First-principles data

tetragonal NiPd5Si3 [I-4m2] (-1.5% strain along [100], no Poisson relaxation) was studied in SevenNet-l3i5 (machine-learned potential), where its E_strain equals 2.786 meV per atom and its uniaxial stress σ (positive in tension) equals -3.933 GPa.
Nb5Te2 [I4/mmm] (+2% biaxial strain in the (001) plane, other dimensions held) was studied in r²SCAN+D3(BJ) (remark: doubtful), where its E_strain equals 12.70 meV per atom.
tetragonal LaRhPdSbAs [P4/nmm] (-1.5% (001) biaxial strain) was studied in PET-OMat-S (machine-learned potential), where its E_strain equals 4.029 meV per atom and its average in-plane stress (tensile positive) equals -2.122 GPa.
Within DFT-r2SCAN, tetragonal Nb3MoRu2 [P4/mmm] (+0.75% [001] uniaxial strain) is found to have an E_strain of 0.644 meV per atom and a uniaxial stress σ (positive in tension) of 2.218 GPa.
Within PET-MAD-S 1.6+D3(BJ) (machine-learned potential), tetragonal Bi2OS2 [P4/nmm] (-0.75% (001) biaxial strain) is found to have an E_strain of 1.381 meV per atom and an average in-plane stress (tensile positive) of -1.373 GPa.
rhombohedral Sr2SiGeH12 [R-3m] (+1.2% (0001) biaxial strain) was studied in SOGGA, where its E_strain equals 0.671 meV per atom and its average in-plane stress (tensile positive) equals 1.168 GPa.
Within DFT-r2SCAN, 36H-carborundum (+3% [0001] uniaxial strain) is found to have an E_strain of 15.72 meV per atom and a uniaxial stress σ (positive in tension) of 15.92 GPa.
hexagonal RuAl3 [P63/mmc] (-2% (11-20) biaxial strain) was studied in DFT-r2SCAN (remark: doubtful), where its E_strain equals 12.28 meV per atom.
Within PET-OMat-S (machine-learned potential), Sr2Rh2GeSi [P4mm] (-1% biaxial strain in the (001) plane) is found to have an E_strain of 1.920 meV per atom and an average in-plane stress (tensile positive) of -1.224 GPa.
RbKCl2F12 [R-3] (+1% biaxial strain in the (11-20) plane) was studied in DFT-PBEsol, where its E_strain equals -0.154 meV per atom and its average in-plane stress (tensile positive) equals 0.305 GPa.
orthorhombic Si2CN4 [Aea2] (-3% (010) biaxial strain) was studied in PET-OMat-S (machine-learned potential), where its E_strain equals 14.44 meV per atom and its average in-plane stress (tensile positive) equals -5.699 GPa.
hexagonal La2YScO6 [P-6m2] (-3% strain along [0001], no Poisson relaxation) was studied in PET-OMat-S (machine-learned potential), where its E_strain equals 17.91 meV per atom and its uniaxial stress σ (positive in tension) equals -9.848 GPa.